Simulation summary

Calculations on NiCuAl (P3m1) with EAM (force field) (remark: doubtful: it relaxed to a cell whose proportions differ from the given one's by over 8%; without LO-TO splitting) yield an ω_max(Γ) of 250 cm-1.
Calculations on trigonal Cd2SrPSb (#156) with MACE-MPA-0 (machine-learned potential) (remark: without LO-TO splitting) yield an ω_max(Γ) of 193 cm-1.
Calculations on monoclinic zinc metasilicate (#12) with PBEsol (remark: without LO-TO splitting) yield an ω_max(Γ) of 908 cm-1.
With LDA, we obtain for trigonal GaInSb2 (#156) (remark: without LO-TO splitting) an ω_max(Γ) of 211 cm-1.
Calculations on tetragonal In5AsSb4 (#119) with PBE (remark: without LO-TO splitting) yield an ω_max(Γ) of 186 cm-1.
With SevenNet-0 (machine-learned potential), we obtain for rhombohedral Al2CTe (#160) (remark: without LO-TO splitting) an ω_max(Γ) of 672 cm-1.
With SevenNet-l3i5 (machine-learned potential), we obtain for orthorhombic Al4TaTi (#38) (remark: without LO-TO splitting) an ω_max(Γ) of 350 cm-1.
With PET-OMat-S (machine-learned potential), we obtain for orthorhombic CuAgAs2S2 (#31) (remark: without LO-TO splitting) an ω_max(Γ) of 370 cm-1.